Simulation summary

At the DFT (r2SCAN) level, the (100) surface of SrTiO3 in P21/m (5.4 Å film) shows an average nearest-neighbor distance of 1.934 Å, a geometric slab thickness excluding atomic radii of 3.829 Å and a minimum interatomic distance of 1.719 Å.
At the DFT (r2SCAN) level, a neutral N interstitial (N_i) in Mg3Pd12Ga in P4/mmm (calculated in a cell of 32 atoms) shows an electronic density of states near the Fermi level (within about 0.4 eV) of 0.700 states/eV per atom.
According to DFT (r2SCAN), the SrGa2Si2 (11-20) surface in P-3m1 (6.3-Å-thick slab) has an electron work function of 3.8 eV.
According to hybrid DFT (HSE06), the Sc2Mn3Ge (10-10) surface in P6_3/mmc (4.2-Å-thick slab) (remark: doubtful: it includes the strain energy of another functional's geometry) has a surface energy σ of 0.3 J m-2.
At the DFT-PBEsol level, a neutral Ga-on-As antisite (site 1 of 3) in Ga7AlN5As3 in Cm (32-atom cell, from the pure elements) (remark: doubtful: it relaxed to a cell whose proportions differ from the given one's by over 8%) shows a defect formation enthalpy ΔH_f of 0.9 eV.
At the DFT (r2SCAN) level, the double perovskite Ca2AlTaO6 (010) surface (8.1-Å-thick slab) shows a conduction band minimum below the vacuum level of 2.4 eV.
According to hybrid DFT (HSE06), the Nb2V2C3 (001) surface in C2/m (5.0-Å-thick slab) has an electron work function of 4.0 eV.
According to DFT (r2SCAN), CuSbTe in Pnma has a B_0 of 51 GPa.
At the DFT (r2SCAN) level, MnCoPtGa in F-43m shows a magnetic moment of 1.3 μB per atom.
At the DFT (r2SCAN) level, the (11-20) surface of KPtF6 in R-3 (11.2 Å film) shows an electron work function of 8.7 eV.
According to r2SCAN+D3(BJ)-ATM, Bi-site Ge (GeBi) (site 2 of 2) in LaY5Bi6 in C2/m (substituted fraction x = 1/18) has an electronic density of states near the Fermi level (within about 0.4 eV) of 0.161 states/eV per atom.
At the r2SCAN+rVV10 level, Pt-site Ta (TaPt) in NbSnPtS6 in P3m1 (substituted fraction x = 1/4) shows a lattice parameter a of 3.519 Å, a c lattice constant of 17.41 Å, an average of the 6 shortest interatomic distances from the doping site of 2.482 Å and a per-atom volume change ΔV/V_0 of 0.698 %.
According to HSE12, a (001) film of MoNiB2 (≈13-Å-thick layer with the outermost Ni substituted by Pt, indices in the ordered crystal's lattice basis) has an electronic density of states near the Fermi level (within about 0.2 eV) of 0.212 states/eV per atom.
At the DFT-PBEsol level, the InPd4Sb3 (010) surface in Imm2 (11.2-Å-thick slab) shows an electron work function of 4.8 eV.
According to SevenNet-0 (machine-learned potential), In-site Zn (ZnIn) (site 3 of 5) in In5AlN5As in P1 (substituted fraction x = 1/10) has a substitutional energy of 0.3 eV.
At the DFT-PBEsol level, a neutral vacancy on the Pb sublattice (VPb) in Mg4PbP2As2 in P4/mmm (36 atoms per supercell, pure elements as reference) shows a defect formation enthalpy ΔH_f of 2.3 eV.